Computed values

When a neutral Si antisite on the Pd site in PdTi2Si2 (P4/mbm) (30-atom cell, chemical potentials of the pure elements) is calculated with PET-OMat-S (machine-learned potential), the formation energy is 1.81 eV.
When a neutral Sn vacancy (site 2 of 2) in Sn3InLa12 (P4/mmm) (32-atom cell, chemical potentials of the pure elements) is calculated with DFT (PBEsol), the formation energy is 3.95 eV.
When Fe at the Pt position (site 2 of 2) in D022 Pt3V (1 out of 24) is calculated with r2SCAN+rVV10, the density of states within about 0.4 eV of the Fermi level is 0.821 states/eV per atom, the spin polarisation near the Fermi level is 27.85 %, the net spin moment of the cell is 12.5 μB and the largest spin moment on one atom is 3.373 μB.
When the (11-20) surface of FePd3 (R-3m) (5.4 Å film) is calculated with DFT-LDA, the magnetic moment is 0.99 μB per atom.
When the (11-20) surface of Hf3NbAl2C2 (P3m1) (4.8 Å film) is calculated with HISS (remark: doubtful: it includes the strain energy of another functional's geometry), the surface energy is 2.64 J/m².
When Al2Ga2Rh3(0001) surface (R-3m) (slab thickness = 13.5 Å) is calculated with WC (remark: doubtful: it includes the strain energy of another functional's geometry), the surface energy is 1.29 J/m².
We ran r2SCAN meta-GGA on Pb2Ti6O(10-10) surface (P-3m1) (slab thickness = 15.4 Å) and found that its surface energy is 1.33 J/m².
When Bi at the Ge position (site 2 of 3) in Ge3Sb2SeTe5 (P1) (1 out of 9) is calculated with r2SCAN+rVV10, the lattice constant a is 4.207 Å, the lattice constant b is 4.206 Å, the lattice constant c is 21.11 Å, the mean distance from the doped site to its 3 nearest neighbours is 2.985 Å and the change in volume per atom is 1.663 %.
We ran DFT-LDA on MgPt7 (Fm-3m) and found that its density of states within about 0.4 eV of the Fermi level is 1.034 states/eV per atom.
When Al3Cu8 (C2/m) is calculated with SevenNet-0 (machine-learned potential), the bulk modulus is 128 GPa.
When Ni3Pt2GeSi3 (Amm2) is calculated with r2SCAN meta-GGA, the formation energy is -0.36 eV per atom.
When TaZr2Se6 (R-3) is calculated with rVV10, the shear modulus (Hill average) is 24.49 GPa, the Young's modulus (Hill average) is 60.63 GPa, the elastic constant C11 is 112.5 GPa, the elastic constant C12 is 26.45 GPa, the elastic constant C13 is 12.89 GPa and the elastic constant C33 is 49.08 GPa.